Computed values

[DFT (r2SCAN)] Mn2Cu (Fmmm): modulus of rigidity (G) = 56 GPa, E = 141 GPa